Calculated properties

## delta-titanium(III) nitride, (110) face, t$_{film}$ = 7.4 Å
DFT (r2SCAN) results
density of electronic states g(E) within roughly 0.2 eV on either side of the Fermi level: 0.462 states/eV per atom

## TiAl (titanium monoaluminide) (#129), (100) face, t$_{film}$ = 8.4 Å
DFT-LDA results
density of electronic states g(E) within roughly 0.2 eV on either side of the Fermi level: 1.003 states/eV per atom

## L10 FeNi (#123), (110) face, t$_{film}$ = 8.9 Å
vdW-DF2 results
density of electronic states g(E) within roughly 0.2 eV on either side of the Fermi level: 0.861 states/eV per atom
spin polarization ratio near the Fermi energy: -68.92 %
maximum site-projected spin moment: 3.010 μB

## CaNi$_{2}$P$_{2}$ (#139), (100) face, t$_{film}$ = 5.8 Å
DFT (PBE) results
density of electronic states g(E) within roughly 0.2 eV on either side of the Fermi level: 0.469 states/eV per atom